Calculated properties

* gas-phase reaction GaCl2(hmds) → GaCl2 + hmds, hmds: bis(trimethylsilyl)amido: a collision-limit estimate on ωB97M(2)//PBE0-D3(BJ) (remark: not checked against measurements) upper limit of log10 k∞ (k∞ in s⁻¹) at 200 °C -22.8, upper limit of log10 k∞ (k∞ in s⁻¹) at 300 °C -15.2, upper limit of log10 k∞ (k∞ in s⁻¹) at 400 °C -9.9
* gas-phase reaction NFCl2 → NFCl + Cl: a collision-limit estimate on ωB97M(2)//PBE0-D3(BJ) (remark: not checked against measurements) upper limit of log10 k∞ (k∞ in s⁻¹) at 200 °C 0.7, upper limit of log10 k∞ (k∞ in s⁻¹) at 300 °C 3.5, upper limit of log10 k∞ (k∞ in s⁻¹) at 400 °C 5.5